Simulation summary

r2SCAN run on Sr2EuTeO6 (P21/c, monoclinic) finished: mean Bader atomic volume of strontium = 17.1 Å^3, mean Bader atomic volume of europium = 16.8 Å^3, mean Bader atomic volume of tellurium = 9.0 Å^3, mean Bader atomic volume of oxygen = 14.8 Å^3
r²SCAN+rVV10 run on Y4BiTe2Se (P2/m) finished: imaginary part of the dielectric constant due to interband transitions at 0.5 eV = 31, imaginary part of the dielectric constant due to interband transitions at 0.75 eV = 16, imaginary part of the dielectric constant due to interband transitions at 1 eV = 19, imaginary part of the dielectric constant due to interband transitions at 1.25 eV = 11, imaginary part of the dielectric constant due to interband transitions at 1.5 eV = 6.9, imaginary part of the dielectric constant due to interband transitions at 2 eV = 5.4
r2SCAN run on Au-Al-Bi compound Au2AlBi (R-3m, rhombohedral) finished: volume = 21.4 Å³/atom
r²SCAN+rVV10 run on C15H14N4O (P21, monoclinic) finished: E_f = 0.00 eV atom⁻¹
r2SCAN run on Chevrel-phase BiMo6Se8 finished: imaginary part of the dielectric constant due to interband transitions at 3 eV = 17, imaginary part of the dielectric constant due to interband transitions at 5 eV = 11
r²SCAN+rVV10 run on samarium ditelluride (P4/nmm, tetragonal) finished: interband ε_2 averaged over 800–2500 nm = 2.1
r2SCAN run on strontium molybdenum nitride Sr2Mo2N5 (Pmm2, orthorhombic) finished: C11 = 236 GPa, C12 = 66.5 GPa, C13 = 87.9 GPa, C22 = 168 GPa, C23 = 65.0 GPa, C33 = 95.1 GPa
r²SCAN+rVV10 run on cesium nickel palladium sulfide Cs2Ni2PdS4 (Fmmm, orthorhombic) finished: Ni quadrupolar coupling constant C_Q (absolute value) = 47.1 MHz, position of the highest-frequency peak in the nickel NQR spectrum = 24.3 MHz, S-site V_zz = 2.28 ×10²¹ V/m², η_Q(S) = 0.98, S quadrupolar coupling constant C_Q (absolute value) = 3.83 MHz, position of the highest-frequency peak in the sulfur NQR spectrum = 2.20 MHz
r2SCAN run on Hf3CS3 (P21/m, monoclinic) finished: shear modulus = 74.2 GPa, Young's modulus = 178 GPa, Poisson's ratio = 0.20, D_calc = 8.64 g/cc, K = 97.2 GPa, elastic anisotropy (universal index) = 0.24
r2SCAN run on V-W-Ru compound VWRu2 (P4/mmm, tetragonal) finished: Fermi-level density of states g(E_F) in the presence of SOC = 0.58 per eV per atom, binding energy per atom relative to free atoms (SOC included) = 6.22 eV atom⁻¹
r²SCAN + SOC run on rubidium potassium silver phosphide Rb2K3AgP2 (P63/mmc, hexagonal) finished: valence-band spin-splitting energy = 0.00 meV, valence-band spin-splitting constant = 0.00 eV Å, conduction-band spin splitting Δ_c = 0.00 meV, spin-splitting coefficient α for conduction electrons = 0.00 eV Å
r2SCAN run on Mg-Pt-Cu compound Mg4PtCu (I422, tetragonal) finished: free-carrier plasma energy without interband screening = 6.13 eV, smallest eigenvalue of the unscreened plasma frequency tensor = 5.08 eV, lowest bulk plasmon energy = 10.15 eV, Q_LSP (−ε′/ε″) at 633 nm = 1.2, solar-weighted absorptance of an optically thick sample = 23 %, daylight transmittance of a 10 nm film = 29 %
r2SCAN run on Hf2ZrPdCu2Al3 (Amm2, orthorhombic) finished: free-carrier plasma frequency = 2.77 eV, v_F,rms = 3.56 ×10⁵ m/s, resistivity–mean free path product (ρλ) = 24.0 ×10⁻¹⁶ Ω m², min. plasma freq. = 1.93 eV, plasma frequency along the direction where it is highest = 3.89 eV, ρλ along the most favorable axis = 13.2 ×10⁻¹⁶ Ω m²
r2SCAN run on Dy9Sb5O5 (P4/n, tetragonal) finished: imaginary part of the dielectric constant due to interband transitions at 0.5 eV = 9.9, imaginary part of the dielectric constant due to interband transitions at 0.75 eV = 2.7, imaginary part of the dielectric constant due to interband transitions at 1 eV = 1.9, imaginary part of the dielectric constant due to interband transitions at 1.25 eV = 1.7, imaginary part of the dielectric constant due to interband transitions at 1.5 eV = 2.6, imaginary part of the dielectric constant due to interband transitions at 2 eV = 4.6
r²SCAN+U run on KCu(CO3)F (Pmc21, orthorhombic) finished: largest on-site spin moment (sphere-integrated) = 0.72 μB, ΔE (lowest non-altermagnetic order minus lowest altermagnetic order) = -36 meV per magnetic atom
r²SCAN+U run on K2NiF4-type rubidium tetrafluoromanganate(II) finished: net magnetization = 0.00 Bohr magnetons per atom
r²SCAN+rVV10 run on PaHCl (R-3m) finished: on-site magnetic moment m_Pa = 0.53 μB
HSE06 run on AcNiF6 (C2/m) finished: calculated direct band gap = 2.82 eV, calculated E_g^SOC = 2.66 eV
r2SCAN run on rhodium tin germanide Rh2SnGe (P21/c, monoclinic) finished: calculated electronic band gap = 0.00 eV
r²SCAN+rVV10 run on SrIn2UCl8 (Pmmm) finished: hole effective mass along the a axis = 0.97 m_0, hole effective mass along [001] = 1.5 m_0, hole mass along the b-axis = 4.9 m_0
r2SCAN run on tantalum carbide Ta3C2 (P-3m1, trigonal) finished: nearest-neighbour Ta–C distance = 2.16 angstrom
r2SCAN run on Sr-Ir-Ga compound Sr2Ir2Ga3 (C2/m, monoclinic) finished: C44 = 76.6 GPa, C55 = 36.5 GPa, C66 = 28.4 GPa, C15 = -8.0 GPa, C25 = 12.3 GPa, C35 = 26.1 GPa
r2SCAN run on V-Mn-Ga compound VMn4Ga3 (P4/mmm, tetragonal) finished: DOS(E_F) = 0.32 per eV per atom
r2SCAN run on olivine-type Cd2GeO4 (Pnma) finished: electron effective mass for density of states calculations = 0.26 m_0, effective density of states for electrons at T = 300 K = 3.4e+18 cm⁻³, energy difference between the first and second conduction bands = 1.79 eV, hole effective mass m_p* = 2.4 m_0, density-of-states mass m_d* for holes = 4.4 m_0, N_v at 300 K = 2.3e+20 cm⁻³